In the lab, RuO2 on CdS shows a Schottky barrier for electrons of 0.5 eV. According to r²SCAN with HSE06 band edges, RuO2 deposited on CdS(0001) (remark: this method failed a lab check: a barrier's change between two contacts on one III–V crystal; this method failed a lab check: a barrier's change between two nitrides or other such compounds on Si or Ge) has an E_c − E_F at the interface of 1.15 eV and an E_F − E_v at the interface of 1.02 eV.